Task: estimate the r2SCAN result for ZrSiS4 (I41/amd).
Answer: energy of formation -1.19 eV per atom

Task: estimate the PBEsol result for Ag5Au3 (Amm2, no. 38).
Answer: energy of formation -0.03 eV per atom

Task: estimate the r2SCAN+rVV10 result for HfRhIn5 (P4/mmm, no. 123).
Answer: energy of formation -0.30 eV per atom

Task: estimate the r2SCAN result for WFeIr6 (P4/mmm).
Answer: energy of formation -0.26 eV per atom